Calculated properties

1. H_i point defect near the interface of a-HfO2 on a-SiO2, amorphous SiO2 layer, 0.8 Å away from interface 1, bonded to 1 oxygen when the charge is +1 and to 1 hafnium when it is -1: TASK (remark: one site in one model; a metastable level in HSE06; includes a wider rearrangement of the stack; the H stays a proton, with its electrons on the stack's own atoms; not converged with the cell's size; the same calculation in HSE06 missed its lab check) (0/-1) charge transition level above the VBM of amorphous HfO2 1.75 eV
2. H_i point defect near the interface of a-HfO2 on a-Al2O3, amorphous Al2O3 layer, 1.9 Å away from interface 2, bonded to 1 oxygen when the charge is +1 and to 2 hafnium when it is -1: DFT-HSE06 (remark: one site in one model; a metastable level; the H stays a proton, with its electrons on the stack's own atoms; this method missed its lab check) (+1/0) charge transition level above the VBM of amorphous HfO2 4.46 eV, trap depth below the conduction band of amorphous HfO2, +1/0 transition 1.10 eV, (+1/0) charge transition level above the VBM of amorphous Al2O3 4.29 eV, trap depth below the conduction band of amorphous Al2O3, +1/0 transition 1.15 eV